Simulation summary

theta-aluminium oxide (C2/m), Mg_{Al}–F_{O} pair, charge +1, spin 1/2, on the O site with 3 Al at a mean 1.83 Å and the Al site with 6 O at a mean 1.93 Å, about C1 symmetry, nucleus: Mg with 5 O at 1.93 to 2.10 Å and 1 F at 2.13 Å, part of the defect, 2.1 Å from the atom with the most spin / PBEsol on HSE06 geometries (remark: HSE06, which gave the structure, may spread the hole too far; the isotropic part lacks core polarization) / isotropic ²⁵Mg hyperfine coupling a 1.51 MHz / axial ²⁵Mg hyperfine coupling b (A∥ = a + 2b) -0.13 MHz
magnesium monoxide, N_{O}–N_{O} pair, charge -1, spin 1/2, about D2h symmetry, nucleus: Mg with 2 N at 2.09 to 2.10 Å and 4 O at 2.11 to 2.16 Å, 2.09 Å from the atom with the most spin, mean of 2 alike / PBEsol on HSE06 geometries (remark: the isotropic part lacks core polarization) / isotropic ²⁵Mg hyperfine coupling a 5.78 MHz / axial ²⁵Mg hyperfine coupling b (A∥ = a + 2b) -0.70 MHz